reaction SiF* + H* → HF* + Si* on Si/Ti-terminated C54-TiSi2(131) (axes a < b < c)
functional: optB88-vdW//rev-vdW-DF2
remark: not checked against measurements
reaction energy with each species adsorbed separately: 0.59 eV

aqueous Si(NH2)3-N(CH3)SiH3 + OH⁻ reaction (Si–N cleavage, SiCN cluster model), plus 3 explicit H2O, etchant conc. 1 M, proceeding associatively on a path other than the lowest found
functional: r2SCAN-D4/SMD//B3LYP-D4
remark: this method missed its lab check; ωB97M-V's Si-N barriers are far below those from measured etch rates
activation free energy at 25 °C (largest rise from the reactants or any earlier minimum): 61.3 kJ mol⁻¹

Al-doped rutile TiO2 with 1 Al replacing Ti and 1 interstitial H per 8 formula units, (110) film, -2% biaxial misfit strain, most stable of the configurations tested, P1 phase, ideal rutile frame with a ≤ b
functional: LDA
remark: not checked against measurements; the cell is polar, so this may be a frozen ferroelectric's response; undoped rutile TiO2 comes out much too soft; includes local shifts around the defects
P_ion (formal charges): 11.8 μC/cm2

Ru(cyclo[CCHCHCHCH]) adsorbed on Ru(0001) precovered with 3.9 N per nm², simulation cell of 1.02 nm² in the surface plane
functional: rev-vdW-DF2
remark: the layer rearranges into a higher form than its reference, and a lower one may exist; the search may have missed a lower arrangement of the layer
Bader net charge Q_ads: 0.22 e
Δφ on adsorption: -1.05 eV
upper end of the adsorbate's harmonic vibrational spectrum: 3144 cm⁻¹

HCOOH* dissociation to HCOO* + H* at the (211) surface of rhodium
functional: rev-vdW-DF2
remark: this method missed its lab check
E_a from the adsorbed reactant: 0.37 eV
apparent activation energy relative to the gas-phase reactant: -0.63 eV

aqueous cleavage of the B-N bond of B(OH)2-NHBH2 (a cluster model of boron nitride) by water (helped by H3PO4), associative pathway, 3 additional explicit waters, etchant concentration 1 mol/L
functional: ωB97M-V/SMD//B3LYP-D4
remark: this method missed its lab check
gas-phase electronic energy term in the Gibbs free energy barrier ΔG‡ at 25 °C: -8.0 kJ mol⁻¹
continuum solvation correction ΔΔG_solv to the free-energy barrier at 25 °C: 52.9 kJ mol⁻¹
ΔZPVE term in ΔG‡ (25 °C): -13.8 kJ mol⁻¹
thermal enthalpy contribution to the Gibbs free energy of activation at 25 °C: -2.2 kJ mol⁻¹
−TΔS contribution to ΔG‡ at 25 °C: 56.3 kJ mol⁻¹

low-density non-crystalline InGaZnO4 (mass density 5.53 g/cm³), Ga atom (bonded to 4 O; to 5 O without the defect; 2.21 Å from the defect) at an O vacancy (charge +2; the missing O was bonded to 1 In, 2 Ga and 1 Zn; nearest metals Ga at 2.1 Å, Ga at 2.2 Å, In at 2.5 Å, Zn at 2.8 Å and Ga at 3.7 Å)
functional: HSE06 on r2SCAN geometries
remark: such values missed their lab check; a learned potential made the glass; the sign means little, as η is near 1
nuclear quadrupole coupling constant C_Q of ⁷¹Ga: 14.8 MHz

gaseous IrCl2Br, name: bromodichloroiridium
functional: r2SCAN-D4//ωB97X-D3(BJ)
ΔE_elec(singlet − triplet): 0.37 eV
electronic energy of the quintet relative to the triplet: 0.38 eV

gas-phase dissociative electron attachment e⁻ + SiH3(hmds) → SiH2(hmds) + H⁻, hmds: bis(trimethylsilyl)amido
functional: B2GP-PLYP-D3(BJ)//ωB97X-D3(BJ)
remark: not checked against measurements
0 K thermochemical limit for the reaction: 3.27 eV

breakup of the free negative ion AsOBr2⁻ into AsBr2 and O⁻ fragments
functional: ωB97M-V//ωB97X-D3(BJ)
remark: not checked against measurements
D(0 K): 6.02 eV

organosilicate glass (SiCOH) with two methyl groups to three Si (modelled as Si27C18O45H54), one Ar atom, at one cell's lowest site, centred 2.81 Å from the nearest atom of the undisturbed glass, closest contact Ar to H 2.90 Å, at rest
functional: r2SCAN+rVV10
remark: the glass is a bond-switching model
maximum guest harmonic frequency in the frozen-host approximation: 90 cm⁻¹
harmonic vibrational frequency of the guest's 2nd highest mode with the glass atoms frozen: 60 cm⁻¹
harmonic wavenumber ν̃ of the 3rd highest guest mode in a rigid glass matrix: 50 cm⁻¹

gas-phase dissociative electron attachment e⁻ + NiMe → Ni + CH3⁻
functional: CCSD(T)//ωB97X-D3(BJ)
remark: not checked against measurements
0 K thermochemical limit for the reaction: 2.55 eV

NiAl in Pm-3m, Ag on Al's site
functional: RPBE + defect scattering theory
remark: not checked against measurements
Δρ_0/c in the dilute limit: 2.24 μΩ cm per at.%

the gas-phase ion-pair formation e⁻ + PdH(acac) → PdH⁺ + acac⁻ + e⁻, acac: acetylacetonato
functional: B2GP-PLYP-D3(BJ)//ωB97X-D3(BJ)
remark: not checked against measurements
0 K thermochemical limit for the reaction: 8.51 eV

4H-carborundum in P63mc, Hg_Si, Si(h) site, total magnetization 2 μ_B (q = 0) and 1 μ_B (q = -1)
functional: HISS + one-dimensional multiphonon theory with HSE06 coupling
remark: from an extrapolated curve; other routes probably dominate; such values missed their lab check badly, and real capture can be far faster
direct NMP hole capture cross section, 300 K, charge state -1: 1e-18 cm²

gaseous IrOBr4, name: tetrabromooxoiridium
functional: B2GP-PLYP-D3(BJ)//ωB97X-D3(BJ)
remark: not checked against measurements; lacks the spin-orbit correction
vertical IP: 9.88 eV

m-hafnium(IV) oxide, V_O-F_O, global-minimum configuration found for each charge state
functional: DD-r2SCAN
remark: the pair may not be bound; not checked against measurements
relaxation volume ΔV_rel of the +3 charge state, Fermi energy at the valence band edge: -0.5 Å^3
Ω_rel for q = +3 with E_F at the conduction-band minimum: 3.3 Å^3
slope of defect formation energy vs. (001) biaxial tensile strain, charge state +3, Fermi level at VBM: 26 meV/%
dE_f/dε (uniaxial stress ∥ [100], tensile ε > 0, q = +3, E_F = E_VBM): 95 meV/%

titanium monosilicide in Pnma, (111) surface, outer planes as cut: Ti/Si/Ti/Ti at depths of 0.0/0.1/0.4/0.7 Å, axes: 6.5 × 3.6 × 5.0 Å
functional: r2SCAN+rVV10//rev-vdW-DF2
remark: not checked against measurements
WF: 4.0 eV

IrH(PF3)3(a) → Ir(PF3)3(a) + H(a) on IrAl(110)-Al/Ir
functional: harmonic transition-state theory on RPBE//rev-vdW-DF2
log10 of the rate constant of the forward reaction in s⁻¹ at 200 °C: 12.9
log10 of the rate constant of the forward reaction in s⁻¹ at 300 °C: 12.9
log10 of the rate constant of the forward reaction in s⁻¹ at 400 °C: 13.0
log10 of the reverse rate constant in s⁻¹ at 300 °C, per site at unit coverages: 10.0

a shorted capacitor of polar (Pca21) Hf0.5Zr0.5O2 (001) between Rh(001) electrodes, 8 cation planes thick, ordered alloy, fcc Rh strained to fit the film, abrupt single-domain model, polarization counted from cubic fluorite
functional: LDA on r2SCAN+rVV10 geometries
remark: the same calculation in HSE06 missed its lab check; the electrode is strained by up to 6.2%; an electrode reconstructed
electron barrier height for polarization directed away from the interface: 1.91 eV
n-type SBH (polarization into the interface): 2.28 eV
hole Schottky barrier height with polarization pointing away from the interface: 2.07 eV
Schottky barrier for holes Φ_Bp (P toward the contact): 1.71 eV

amorphous In-Ga oxide (In:Ga = 1:2), O atom (of a hydroxyl; neighbours Ga at 2.09 Å (which has 5 O), In at 2.22 Å (6 O), Ga at 2.30 Å (5 O); H at 0.978 Å; 0.98 Å from the defect) at interstitial H (charge -1; as a hydroxyl; nearest metals Ga at 2.5 Å, In at 2.6 Å, Ga at 2.6 Å, In at 2.8 Å and Ga at 2.9 Å)
functional: LAK ΔSCF on r2SCAN geometries
remark: a learned potential made the glass; metals trap two of the electrons, and in HSE06 such forms are almost never as stable as charge +1; includes a lasting rearrangement of the glass; without the cell's charged background, about 0.2 eV higher per unit of positive charge
O 1s core-level binding energy shift relative to the O average in the defect-free film: 0.93 eV

hydroxylated m-ZrO2(-111) slab carrying 4.5 bridging OH per nm², reaction [C4H9O]* + Ru(tmm)(CO)3 → [C4H9O]Ru(tmm)(CO)2* + CO (Ru(tmm)(CO)3 = tricarbonyl(trimethylenemethane)ruthenium) at a full inhibitor layer of butanal (bound by butanal + H* → C4H9O*; 3.0 per nm²), less one molecule per cell,, lateral cell area: 1.33 nm²
functional: rev-vdW-DF2//r2SCAN+rVV10
remark: not checked against measurements
reaction energy from the separated reactants to the adsorbed products: 0.79 eV

gallium monoarsenide in F-43m, N_As at the (111) intrinsic stacking fault, net charge 0, measured from its energy on the bulk site
functional: PBEsol on rescaled r2SCAN geometries (VASP)
remark: not checked against measurements
relative energy of the site in a hexagonally stacked layer 0.4 Å from the fault centre towards the anion-terminated face: 0.021 eV
relative energy of the site with local hexagonal stacking 2.9 Å from the fault midplane on the cation-face side: 0.017 eV
site energy E_site in cubic (ABC) stacking at a distance of 3.7 Å from the central plane of the fault in the anion-face direction: 0.009 eV

cobalt at a Σ = 19 (331)[1-10] symmetrical tilt boundary in an fcc copper bicrystal, 1 solute atom per 1.11 nm²
functional: PBEsol
remark: the same calculation in r2SCAN missed its lab check
segregation energy at the preferred site with respect to the substitutional position in bulk Cu (negative = exothermic): 0.04 eV